Calculated properties

Within ωB97M-V//ωB97X-D3(BJ), the gas-phase dissociation YCl2(OtBu)⁺ → YCl(OtBu) + Cl⁺ (remark: not checked against measurements) is found to have a 0 K dissociation energy of 9.05 eV.

Within ωB97M-V//ωB97X-D3(BJ), the gas-phase dissociation CoCp(C2Me2)⁻ → Co(C2Me2) + Cp⁻ (C2Me2: 2-butyne) (remark: not checked against measurements; a ground state's spin is unsure) is found to have a 0 K dissociation energy of 2.98 eV.

Within ωB97M-V//ωB97X-D3(BJ), the gas-phase dissociation WF5(SMe)⁺ → WF5 + SMe⁺ (rearranged) (remark: not checked against measurements; far from the other functionals) is found to have a 0 K dissociation energy of 0.62 eV.

Within ωB97M-V//ωB97X-D3(BJ), the gas-phase dissociation LaCl2(NiPr2)⁻ → LaCl(NiPr2)⁻ + Cl (remark: not checked against measurements) is found to have a 0 K dissociation energy of 5.46 eV.

the gas-phase dissociation CrCp(CO)(NO)⁺ → Cr(CO)(NO) + Cp⁺ was studied in ωB97M-V//ωB97X-D3(BJ) (remark: not checked against measurements; a ground state's spin is unsure; spin-contaminated), where its 0 K dissociation energy equals 4.78 eV.

Within ωB97M-V//ωB97X-D3(BJ), the gas-phase dissociation ScH(iPr)2⁺ → ScH(iPr) + iPr⁺ (remark: not checked against measurements; unsure, as CCSD(T) disagrees) is found to have a 0 K dissociation energy of 2.89 eV.